Computed values

MACE-MPA-0 (machine-learned potential) predicts that Al7P2As2Sb3 (R3m) has an isotropic shear modulus μ (Hill approximation) of 29.36 GPa, a VRH-averaged elastic modulus E of 77.10 GPa, a C11 of 113.0 GPa, a C12 of 47.43 GPa, a C13 of 43.52 GPa and a C33 of 123.7 GPa. DFT-PBEsol gives Ru2BiO6 (P-31m) an isotropic shear modulus μ (Hill approximation) of 55.32 GPa, a VRH-averaged elastic modulus E of 146.6 GPa, a C11 of 250.3 GPa, a C12 of 138.2 GPa, a C13 of 111.0 GPa and a C33 of 133.3 GPa. SevenNet-0 (machine-learned potential) gives Ce₂IrGe (P2₁/m) an isotropic shear modulus μ (Hill approximation) of 22.53 GPa, a VRH-averaged elastic modulus E of 62.07 GPa, a Poisson's ratio νH in the Hill approximation of 0.378, a longitudinal sound velocity vl (polycrystalline) of 3.473 km s⁻¹, a polycrystalline transverse sound velocity of 1.541 km s⁻¹ and a Debye temperature from elastic constants of 179.9 K. MACE-MPA-0 (machine-learned potential) predicts that GaBiS₂ (R-3m) has an isotropic shear modulus μ (Hill approximation) of 19.05 GPa, a VRH-averaged elastic modulus E of 49.78 GPa, a C11 of 78.02 GPa, a C12 of 32.80 GPa, a C13 of 33.90 GPa and a C33 of 44.69 GPa. PET-OMAD-S (machine-learned potential) gives CdZn4Te5 (R-3m) an isotropic shear modulus μ (Hill approximation) of 19.17 GPa, a VRH-averaged elastic modulus E of 51.66 GPa, a C11 of 78.13 GPa, a C12 of 44.61 GPa, a C13 of 45.39 GPa and a C33 of 80.64 GPa. MACE-MPA-0 (machine-learned potential) predicts that La2TaNbO8 (P2) has an isotropic shear modulus μ (Hill approximation) of 54.76 GPa, a VRH-averaged elastic modulus E of 144.2 GPa, a Poisson's ratio νH in the Hill approximation of 0.317, a longitudinal sound velocity vl (polycrystalline) of 5.535 km s⁻¹, a polycrystalline transverse sound velocity of 2.865 km s⁻¹ and a Debye temperature from elastic constants of 395.2 K. PET-OMat-S (machine-learned potential) gives NaCuFeTeSe (P3m1) an isotropic shear modulus μ (Hill approximation) of 15.96 GPa, a VRH-averaged elastic modulus E of 41.74 GPa, a C11 of 63.65 GPa, a C12 of 27.27 GPa, a C13 of 22.51 GPa and a C33 of 55.43 GPa. SevenNet-l3i5+D3(BJ) (machine-learned potential) predicts that Zn₂SnGeP₄ (C2) (C2 order) has an isotropic shear modulus μ (Hill approximation) of 27.79 GPa, a VRH-averaged elastic modulus E of 73.77 GPa, a maximum zone-centre phonon frequency ω_max of the modelled cell of 335.9 cm-1, a configurational energy (I-4 ordering taken as zero) of 3.109 meV atom⁻¹, a Poisson's ratio νH in the Hill approximation of 0.327 and a longitudinal sound velocity vl (polycrystalline) of 4.952 km s⁻¹. PET-OMat-S (machine-learned potential) gives Fe₂S₃N (Cc) an isotropic shear modulus μ (Hill approximation) of 118.2 GPa, a VRH-averaged elastic modulus E of 284.7 GPa, a maximum zone-centre phonon frequency ω_max of the modelled cell of 555.2 cm-1, a configurational energy (Pm ordering taken as zero) of -33.44 meV atom⁻¹, a Poisson's ratio νH in the Hill approximation of 0.204 and a longitudinal sound velocity vl (polycrystalline) of 7.864 km s⁻¹. SevenNet-0 (machine-learned potential) gives Co₃CuAg₄ (P4/mmm) an isotropic shear modulus μ (Hill approximation) of 31.85 GPa, a VRH-averaged elastic modulus E of 87.09 GPa, a C11 of 208.7 GPa, a C12 of 46.68 GPa, a C13 of 83.14 GPa and a C33 of 143.4 GPa. MACE-MPA-0 (machine-learned potential) predicts that Nb₃Ru₅Ir₄ (Pmmm) (on the lattice of Nb3Ru5Co4) has an isotropic shear modulus μ (Hill approximation) of 192.6 GPa, a VRH-averaged elastic modulus E of 511.0 GPa, a Poisson's ratio νH in the Hill approximation of 0.326, a longitudinal sound velocity vl (polycrystalline) of 6.910 km s⁻¹, a polycrystalline transverse sound velocity of 3.508 km s⁻¹ and a Debye temperature from elastic constants of 488.9 K. DFT-PBEsol predicts that Cs₂AgAuS₂ (Ama2) has an isotropic shear modulus μ (Hill approximation) of 18.66 GPa, a VRH-averaged elastic modulus E of 48.21 GPa, a maximum zone-centre phonon frequency ω_max of the modelled cell of 288.1 cm-1, a relative energy taking the P-6m2 atomic ordering with 0% unlike-species pairs as zero of 4.011 meV atom⁻¹, a Poisson's ratio νH in the Hill approximation of 0.292 and a longitudinal sound velocity vl (polycrystalline) of 3.186 km s⁻¹. PET-OMat-S+D3(BJ) (machine-learned potential) predicts that HfSn₄S₄Se₆ (P3m1) has an isotropic shear modulus μ (Hill approximation) of 18.45 GPa, a VRH-averaged elastic modulus E of 46.06 GPa, a C11 of 108.4 GPa, a C12 of 31.39 GPa, a C13 of 12.30 GPa and a C33 of 23.77 GPa. r2SCAN+D3(BJ) gives C₆H₉BF₃NO (P2₁/c) an isotropic shear modulus μ (Hill approximation) of 7.83 GPa, a VRH-averaged elastic modulus E of 20.19 GPa and a Poisson's ratio νH in the Hill approximation of 0.289. DFT-PBEsol gives NaBiZr₂O₆ (C2/m) an isotropic shear modulus μ (Hill approximation) of 31.26 GPa, a VRH-averaged elastic modulus E of 76.47 GPa, a Poisson's ratio νH in the Hill approximation of 0.223, a longitudinal sound velocity vl (polycrystalline) of 4.132 km s⁻¹ and a polycrystalline transverse sound velocity of 2.467 km s⁻¹. EAM (force field) predicts that TiCo2Al2 (R3m) (remark: doubtful: it relaxed to a cell whose proportions differ from the given one's by over 8%) has an isotropic shear modulus μ (Hill approximation) of 45.22 GPa, a VRH-averaged elastic modulus E of 119.0 GPa, a C11 of 185.3 GPa, a C12 of 80.15 GPa, a C13 of 64.05 GPa and a C33 of 184.0 GPa.